Relaxed structures from a DFT study of pyridine adsorbed on amorphous Si3N4 with 4.3 F and 4.3 NH per nm²

They can include metastable forms and reference structures, such as a clean host or a free molecule. Learned potentials proposed many of the starting structures, and made any amorphous part.

A slab (C5F5H23N42Si31), relaxed in r2SCAN+rVV10 with the first 39 atoms held:
106
Lattice="10.7284 0 0 0.5929 10.8538 0 0 0 30" pbc="T T F"
H 2.188 4.547 5
H 5.754 2.33 5.18
H 10.494 4.261 5.169
H 3.997 7.335 5.398
H 6.981 8.052 5.417
H 3.483 2.948 5.589
H 6.258 10.457 5.727
H 5.228 4.859 5.786
Si 1.007 4.577 5.898
H 1.956 8.568 6.009
H 10.335 1.802 6.179
N 3.734 6.919 6.282
Si 5.192 1.868 6.478
N 3.711 2.662 6.536
N 8.811 6.255 6.483
H 2.967 10.382 6.474
N 5.474 0.144 6.553
H 8.732 0.884 6.606
H 11.187 8.916 6.608
N 0.959 6.191 6.706
Si 7.428 7.49 6.714
N 8.138 0.096 6.828
Si 4.791 5.75 6.882
Si 2.231 7.385 6.867
N 10.335 8.554 7.019
N 1.193 3.546 7.276
Si 10.277 6.88 7.401
N 3.258 10.443 7.433
Si 10.619 2.415 7.501
N 6.178 6.616 7.522
Si 6.697 0.455 7.707
N 6.376 2.136 7.84
Si 2.889 3.427 7.774
Si 9.291 9.658 7.783
Si 8.696 4.95 7.914
N 7.897 8.588 7.904
N 9.094 3.269 7.985
N 3.942 4.813 8.137
N 2.371 7.853 8.543
Si 2.263 0.803 8.613
N 0.541 1.134 8.574
Si 3.475 9.269 8.643
Si 7.494 3.034 8.812
N 9.793 5.96 8.792
N 7.269 4.74 8.885
N 3.085 2.274 9.002
N 4.976 8.643 9.024
Si 6.637 8.921 9.037
Si 6.419 6.2 9.21
N 7.122 10.534 9.345
N 9.682 10.469 9.328
Si 3.916 5.104 9.824
N 3.42 10.576 9.804
Si 10.563 0.213 9.934
Si 1.941 7.097 10.106
N 7.055 7.581 10.068
N 5.008 6.294 10.238
N 2.289 5.353 10.281
N 7.779 2.449 10.416
Si 10.012 5.765 10.461
Si 8.442 10.318 10.515
Si 3.652 2.461 10.63
N 4.638 3.81 10.639
Si 4.671 7.946 10.629
N 11.085 7.069 10.745
N 10.487 4.12 10.833
N 1.01 9.686 10.753
N 3.017 7.984 11.142
N 4.736 1.27 11.222
Si 9.417 2.746 11.225
N 10.473 1.37 11.258
Si 1.421 4.25 11.329
Si 4.34 10.714 11.263
N 8.943 8.859 11.388
Si 6.456 1.739 11.474
H 4.999 4.096 11.542
N 8.701 6.027 11.541
Si 7.914 7.514 11.506
Si 10.637 8.582 11.461
N 2.202 2.723 11.565
N 5.257 9.285 11.597
N 7.377 0.381 11.882
Si 2.186 9.27 12.121
Si 1.261 1.407 12.197
N 2.325 0.024 12.325
H 8.607 5.387 12.317
H 5.606 9.158 12.536
F 6.304 2.762 12.692
F 8.966 3.054 12.725
F 1.407 4.942 12.781
F 7.013 7.559 12.837
H 8.012 10.769 12.773
N 0.754 8.74 12.958
H 2.98 6.645 13.203
F 0.802 1.792 13.67
H 0.76 8.065 13.708
N 3.29 8.593 13.795
C 3.427 7.269 13.965
H 3.629 10.474 14.532
C 3.792 9.42 14.721
C 4.108 6.729 15.042
H 4.201 5.654 15.127
C 4.49 8.953 15.823
C 4.664 7.586 15.982
H 4.893 9.66 16.537
H 5.22 7.194 16.825

A slab (C5F5H23N42Si31), relaxed in r2SCAN+rVV10 with the first 39 atoms held:
106
Lattice="10.7284 0 0 0.5929 10.8538 0 0 0 30" pbc="T T F"
H 2.188 4.547 5
H 5.754 2.33 5.18
H 10.494 4.261 5.169
H 3.997 7.335 5.398
H 6.981 8.052 5.417
H 3.483 2.948 5.589
H 6.258 10.457 5.727
H 5.228 4.859 5.786
Si 1.007 4.577 5.898
H 1.956 8.568 6.009
H 10.335 1.802 6.179
N 3.734 6.919 6.282
Si 5.192 1.868 6.478
N 3.711 2.662 6.536
N 8.811 6.255 6.483
H 2.967 10.382 6.474
N 5.474 0.144 6.553
H 8.732 0.884 6.606
H 11.187 8.916 6.608
N 0.959 6.191 6.706
Si 7.428 7.49 6.714
N 8.138 0.096 6.828
Si 4.791 5.75 6.882
Si 2.231 7.385 6.867
N 10.335 8.554 7.019
N 1.193 3.546 7.276
Si 10.277 6.88 7.401
N 3.258 10.443 7.433
Si 10.619 2.415 7.501
N 6.178 6.616 7.522
Si 6.697 0.455 7.707
N 6.376 2.136 7.84
Si 2.889 3.427 7.774
Si 9.291 9.658 7.783
Si 8.696 4.95 7.914
N 7.897 8.588 7.904
N 9.094 3.269 7.985
N 3.942 4.813 8.137
N 2.371 7.853 8.543
Si 2.263 0.803 8.613
N 0.541 1.134 8.574
Si 3.475 9.269 8.643
Si 7.494 3.034 8.812
N 9.793 5.96 8.792
N 7.269 4.741 8.884
N 3.084 2.274 9.002
N 4.976 8.643 9.024
Si 6.637 8.921 9.037
Si 6.419 6.2 9.21
N 7.121 10.534 9.345
N 9.682 10.469 9.328
Si 3.916 5.105 9.824
N 3.42 10.576 9.803
Si 10.563 0.214 9.933
Si 1.942 7.097 10.107
N 7.055 7.582 10.068
N 5.008 6.294 10.239
N 2.289 5.354 10.28
N 7.778 2.45 10.416
Si 10.012 5.765 10.461
Si 8.441 10.318 10.515
Si 3.651 2.462 10.63
N 4.638 3.81 10.639
Si 4.672 7.946 10.63
N 11.085 7.07 10.744
N 10.487 4.121 10.836
N 1.009 9.687 10.752
N 3.018 7.983 11.144
N 4.736 1.27 11.222
Si 9.416 2.748 11.225
N 10.472 1.371 11.257
Si 1.422 4.253 11.33
Si 4.339 10.714 11.264
N 8.943 8.859 11.388
Si 6.455 1.74 11.474
H 4.998 4.096 11.542
N 8.7 6.027 11.54
Si 7.914 7.515 11.506
Si 10.637 8.583 11.461
N 2.201 2.725 11.565
N 5.256 9.286 11.599
N 7.375 0.381 11.881
Si 2.186 9.272 12.12
Si 1.26 1.409 12.196
N 2.323 0.026 12.323
H 8.61 5.389 12.318
H 5.608 9.16 12.537
F 6.304 2.762 12.693
F 8.965 3.054 12.726
F 1.412 4.947 12.781
F 7.013 7.56 12.837
H 8.017 10.773 12.775
N 0.754 8.74 12.958
H 3.048 6.653 13.205
F 0.801 1.793 13.669
H 0.762 8.062 13.704
N 3.282 8.609 13.806
C 3.449 7.289 13.984
H 3.542 10.499 14.552
C 3.725 9.45 14.749
C 4.099 6.769 15.089
H 4.218 5.698 15.179
C 4.387 9.004 15.881
C 4.59 7.641 16.05
H 4.738 9.722 16.61
H 5.116 7.265 16.919

A slab (C5F5H23N42Si31), relaxed in r2SCAN+rVV10 with the first 39 atoms held:
106
Lattice="10.7284 0 0 0.5929 10.8538 0 0 0 30" pbc="T T F"
H 2.188 4.547 5
H 5.754 2.33 5.18
H 10.494 4.261 5.169
H 3.997 7.335 5.398
H 6.981 8.052 5.417
H 3.483 2.948 5.589
H 6.258 10.457 5.727
H 5.228 4.859 5.786
Si 1.007 4.577 5.898
H 1.956 8.568 6.009
H 10.335 1.802 6.179
N 3.734 6.919 6.282
Si 5.192 1.868 6.478
N 3.711 2.662 6.536
N 8.811 6.255 6.483
H 2.967 10.382 6.474
N 5.474 0.144 6.553
H 8.732 0.884 6.606
H 11.187 8.916 6.608
N 0.959 6.191 6.706
Si 7.428 7.49 6.714
N 8.138 0.096 6.828
Si 4.791 5.75 6.882
Si 2.231 7.385 6.867
N 10.335 8.554 7.019
N 1.193 3.546 7.276
Si 10.277 6.88 7.401
N 3.258 10.443 7.433
Si 10.619 2.415 7.501
N 6.178 6.616 7.522
Si 6.697 0.455 7.707
N 6.376 2.136 7.84
Si 2.889 3.427 7.774
Si 9.291 9.658 7.783
Si 8.696 4.95 7.914
N 7.897 8.588 7.904
N 9.094 3.269 7.985
N 3.942 4.813 8.137
N 2.371 7.853 8.543
Si 2.267 0.799 8.618
N 0.543 1.139 8.563
Si 3.482 9.262 8.637
Si 7.495 3.032 8.818
N 9.795 5.959 8.792
N 7.269 4.74 8.883
N 3.087 2.269 9.002
N 4.979 8.638 9.026
Si 6.638 8.92 9.035
Si 6.418 6.198 9.21
N 7.104 10.533 9.344
N 9.643 10.511 9.315
Si 3.925 5.095 9.827
N 3.425 10.566 9.811
Si 10.523 0.252 9.893
Si 1.958 7.072 10.111
N 7.051 7.58 10.068
N 5.008 6.291 10.239
N 2.298 5.34 10.283
N 7.79 2.455 10.424
Si 10.021 5.752 10.459
Si 8.423 10.325 10.523
Si 3.664 2.456 10.63
N 4.649 3.803 10.637
Si 4.693 7.944 10.636
N 0.96 9.678 10.622
N 11.1 7.052 10.748
N 10.498 4.108 10.829
N 3.03 7.998 11.146
N 4.749 1.269 11.223
Si 9.424 2.743 11.226
N 10.481 1.357 11.258
Si 1.431 4.243 11.343
Si 4.376 10.71 11.268
Si 10.636 8.565 11.442
N 8.956 8.847 11.364
Si 6.473 1.73 11.494
H 5.004 4.085 11.544
N 8.71 6.02 11.533
Si 7.921 7.506 11.498
N 2.212 2.71 11.564
N 5.269 9.276 11.613
N 7.367 0.362 11.894
Si 2.13 9.362 11.861
Si 1.276 1.4 12.201
H 8.616 5.389 12.317
N 2.926 10.845 12.316
H 5.606 9.156 12.558
F 6.32 2.768 12.695
F 8.988 3.043 12.734
F 1.4 4.929 12.786
F 7.013 7.537 12.818
H 8.047 10.762 12.816
N 0.861 8.786 12.88
H 0.955 8.104 13.618
F 0.81 1.8 13.664
H 9.076 1.108 14.235
N 8.732 10.144 14.49
C 9.099 0.172 14.783
H 7.958 8.275 14.877
C 8.746 8.973 15.135
C 10.687 10.785 15.722
H 0.122 0.681 15.907
C 9.702 8.64 16.083
C 10.693 9.567 16.384
H 9.665 7.676 16.574
H 0.729 9.339 17.117
